La2Rh3Hg [R-3m] by LDA (remark: doubtful: it includes the strain energy of another functional's geometry) -> E_f -0.56 eV atom⁻¹